At the ωB97M-V/SMD//B3LYP-D4 level, the second transition state in the aqueous cleavage of the Ta-O bond of TaO(OH)2-OTaO(OH)2 (a cluster model of Ta2O5) by F⁻ (3 further explicit waters, etchant at 1 mol/L, a path on which the metal first binds the new group; at this point: Ta-O breaks) shows a Ta-O Wiberg bond order (bond to the leaving group) of 0.04, an intrinsic atomic orbital charge on the central Ta of 1.98 e and an intrinsic atomic orbital charge on the leaving O of -0.84 e. According to ωB97M-V/SMD//B3LYP-D4, the first transition state in the aqueous cleavage of the Ta-O bond of TaO(OH)2-OTaO(OH)2 (a cluster model of Ta2O5) by HF (3 further explicit waters, etchant at 1 mol/L, a path on which the metal first binds the new group; at this point: Ta-F forms) has a Ta-O Wiberg bond order (bond to the leaving group) of 1.03, an intrinsic atomic orbital charge on the central Ta of 2.05 e, an intrinsic atomic orbital charge on the leaving O of -0.80 e and a Ta-F Wiberg bond order (forming bond) of 0.08. According to ωB97M-V/SMD//B3LYP-D4, the first transition state in the aqueous cleavage of the Ta-O bond of TaO(OH)2-OTaO(OH)2 (a cluster model of Ta2O5) by two HF (3 further explicit waters, etchant at 1 mol/L, its parts already together, a path on which the metal first binds the new group; at this point: Ta-F forms and H transfer) has a Ta-O Wiberg bond order (bond to the leaving group) of 0.86, an intrinsic atomic orbital charge on the central Ta of 2.04 e, an intrinsic atomic orbital charge on the leaving O of -0.79 e and a Ta-F Wiberg bond order (forming bond) of 0.04. At the ωB97M-V/SMD//B3LYP-D4 level, the second intermediate in the aqueous cleavage of the Ta-O bond of TaO(OH)2-OTaO(OH)2 (a cluster model of Ta2O5) by two HF (3 further explicit waters, etchant at 1 mol/L, its parts already together, a path on which the metal first binds the new group; at this point: with the bond whole and a new group other than water on the metal) shows a Ta-O Wiberg bond order (bond to the leaving group) of 0.67, an intrinsic atomic orbital charge on the central Ta of 1.96 e and an intrinsic atomic orbital charge on the leaving O of -0.81 e. According to ωB97M-V/SMD//B3LYP-D4, the first transition state in the aqueous cleavage of the Ta-O bond of TaO(OH)2-OTaO(OH)2 (a cluster model of Ta2O5) by HF2⁻ with NH4⁺ (3 further explicit waters, etchant at 1 mol/L, its parts already together, a path on which the metal first binds the new group; at this point: Ta-F forms) has a Ta-O Wiberg bond order (bond to the leaving group) of 0.91, an intrinsic atomic orbital charge on the central Ta of 1.98 e, an intrinsic atomic orbital charge on the leaving O of -0.82 e and a Ta-F Wiberg bond order (forming bond) of 0.06. At the ωB97M-V/SMD//B3LYP-D4 level, intermediate IM2 in the Ta-O bond-breaking reaction of H2PO4⁻(aq) with the Ta2O5 model cluster TaO(OH)2-OTaO(OH)2 (3 further explicit waters, etchant at 1 mol/L, a path on which the metal first binds the new group; at this point: with the bond whole and a new group other than water on the metal) shows a Ta-O Wiberg bond order (bond to the leaving group) of 0.22, an intrinsic atomic orbital charge on the central Ta of 1.90 e and an intrinsic atomic orbital charge on the leaving O of -0.82 e. At the ωB97M-V/SMD//B3LYP-D4 level, TS2 for Ta–O cleavage in TaO(OH)2-OTaO(OH)2 (Ta2O5 cluster model) by HF + H3O⁺ in water (3 further explicit waters, etchant at 1 mol/L, its parts already together, a path on which the metal first binds the new group; at this point: 2 H transfers) shows a Ta-O Wiberg bond order (bond to the leaving group) of 0.65, an intrinsic atomic orbital charge on the central Ta of 2.06 e and an intrinsic atomic orbital charge on the leaving O of -0.84 e. At the ωB97M-V/SMD//B3LYP-D4 level, the fourth transition state in the aqueous cleavage of the Ta-O bond of TaO(OH)2-OTaO(OH)2 (a cluster model of Ta2O5) by H2O2 (keeping its O-O bond) (3 further explicit waters, etchant at 1 mol/L, a path on which the metal first binds the new group; at this point: 2 H transfers) shows a Ta-O Wiberg bond order (bond to the leaving group) of 0.64, an intrinsic atomic orbital charge on the central Ta of 2.01 e and an intrinsic atomic orbital charge on the leaving O of -0.84 e.